| Compound | System | Method | Remark | Result |
|---|---|---|---|---|
| reaction Cu(Cp)* + H* → Cu* + CpH* on Al/Cu-terminated η2-CuAl(001) (axes b < c < a) | - | rev-vdW-DF2 | this method puts whole depositions too far uphill | ΔrE for separately adsorbed species -0.15 eV |
| dissociation of adsorbed H2O into adsorbed OH and H on the Ir(211) surface precovered with 1.6 MeCp ligands per nm² | surface cell area 1.82 nm² | RPBE//rev-vdW-DF2 | not checked against measurements | ΔrE for separately adsorbed species -0.68 eV |
| the reaction Zr(C2H5)F3* → ZrF3* + C2H5* on Al-terminated D023-ZrAl3(110) | - | optB88-vdW//rev-vdW-DF2 | this method puts whole depositions too far uphill | ΔrE for separately adsorbed species 0.52 eV |
| RhCl(CO)2 + Si → Rh(CO)2 + SiCl reaction with all species adsorbed on Rh(100) | - | RPBE//rev-vdW-DF2 | this method puts whole depositions too far uphill | ΔrE for separately adsorbed species -0.61 eV |
| pristine wurtzite ZnO(10-10) | ligand transfer O* + SOBr2 → O-SOBr* + Br*, which hands Br to a top Zn atom (originally bonded to 3 O), 1.34 nm² surface cell | HSE06-D3(BJ)//r2SCAN+rVV10 | not checked against measurements; other bonds change too | ΔE from the separated reactants to the product -3.30 eV |
| reaction Ti(CH3)2(Cp)* → Ti(CH3)(Cp)* + CH3* on Si/Ti-terminated C54-TiSi2(131) (axes a < b < c) | - | RPBE//rev-vdW-DF2 | this method puts whole depositions too far uphill | ΔrE for separately adsorbed species -0.57 eV |
| reaction RuF5* + AlCl3* → AlCl3F* + RuF4* on the Al/Ru-terminated RuAl(110) surface | - | r2SCAN+rVV10//rev-vdW-DF2 | this method puts whole depositions too far uphill; the energy of spin polarization is rev-vdW-DF2's; the slab's lower magnetic state isn't used | ΔrE for separately adsorbed species -1.19 eV |
| surface dissociation step SiH2CH3* + * → SiHCH3* + H* on Si/Ti-terminated Ti5Si3(0001) | - | r2SCAN+rVV10//rev-vdW-DF2 | not checked against measurements; run without spin, with rev-vdW-DF2's change with spin added; the program warned about an electronic state | ΔrE for separately adsorbed species -0.56 eV |
| amorphous InGaZnO4 | reaction In-O + HCl → In-Cl + H-O of one molecule with one In-O bond, at one 2.2 Å bond picked as typical, with the attacked In bonded to 5 O, and the leaving O to 2 Zn and 2 In at angles of 103°, 104° and 105° to the bond | PBE0-D3(BJ) on r2SCAN+rVV10 geometries | the same calculation in r2SCAN+rVV10 missed its lab check on reaction energies; a learned potential made the glass; other bonds change too; the search is unsure in glasses with a metal; the molecule falls apart with no barrier | reaction energy ΔE referenced to the isolated molecule and the bare glass, negative if favorable 0.81 eV |
| a-ZnSnO3 | reaction Zn-O + NH3 → Zn-NH2 + H-O of one molecule with one Zn-O bond, at one 1.96 Å bond picked for a low product, with the attacked Zn bonded to 4 O, and the leaving O to 3 Zn and 1 Sn at angles of 98°, 109° and 148° to the bond | PBE0-D3(BJ) on r2SCAN+rVV10 geometries | the same calculation in r2SCAN+rVV10 missed its lab check on reaction energies; a learned potential made the glass; other bonds change too; the search is unsure in glasses with a metal; the attacked bond doesn't fully break; includes a lasting rearrangement of the glass | reaction energy ΔE referenced to the isolated molecule and the bare glass, negative if favorable 0.30 eV |
| the reaction Ru(C6H6)(chd)* → Ru(chd)* + C6H6* on Ru(10-11) | chd: 1,3-cyclohexadiene | optB88-vdW//rev-vdW-DF2 | this method puts whole depositions too far uphill; an adsorbate's ring lies on the surface, and has nearly left its metal | ΔrE for separately adsorbed species -3.18 eV |
| the reaction HfBr2* + H* → HfBr* + HBr* on Si-terminated HfSi(210) (axes b < c < a) | - | r2SCAN+rVV10//rev-vdW-DF2 | this method puts whole depositions too far uphill | ΔrE for separately adsorbed species 2.72 eV |
| α-AlF3(01-12) with one added AlF3 unit | ligand transfer F* + TiCl4 → Cl* + TiFCl3, which hands Cl to the added Al atom (originally bonded to 5 F; already with 2 Cl in place of as many F), 1.92 nm² cell | rev-vdW-DF2//r2SCAN+rVV10 | not checked against measurements; other bonds change too; the product has a lower form | ΔEr from isolated reactants to desorbed products 0.79 eV; desorption energy of the product molecule 1.76 eV |
| amorphous MgAl2O4 | reaction Mg-O + HF → Mg-F + H-O of one molecule with one Mg-O bond, at one 2.2 Å bond picked as typical, with the attacked Mg bonded to 5 O, and the leaving O to 2 Al and 2 Mg at angles of 90°, 95° and 106° to the bond | rev-vdW-DF2 on r2SCAN+rVV10 geometries | the same calculation in r2SCAN+rVV10 missed its lab check on reaction energies; a learned potential made the glass; other bonds change too; the search is unsure in glasses with a metal; the molecule falls apart with no barrier | reaction energy ΔE referenced to the isolated molecule and the bare glass, negative if favorable -0.56 eV |
| a-Nb2O5 | reaction Nb-O + H2 → Nb-H + H-O of one molecule with one Nb-O bond, at one 1.88 Å bond selected for low transition-state and product energies, attacked Nb coordinated by 5 O, leaving O by 2 Nb, Nb–O–Nb angle 99° | PBE0-D3(BJ) on r2SCAN+rVV10 geometries | the same calculation in r2SCAN+rVV10 missed its lab check on reaction energies; a learned potential made the glass; other bonds change too; the search is unsure in glasses with a metal; reducing the cations instead may be far more favourable; the attacked bond doesn't fully break | reaction energy ΔE referenced to the isolated molecule and the bare glass, negative if favorable -0.42 eV |
| clean Ge(001)-2×1 | reaction SiH4(g) → SiH3* + H* (dissociative adsorption; SiH3 goes to the Ge atom and H to the B atom) at the two atoms of one dimer (bare Ge and bare B), 2.56 nm² cell | rev-vdW-DF2//r2SCAN+rVV10 | not checked against measurements | ΔE_rxn from the separated reactants to the product -1.49 eV |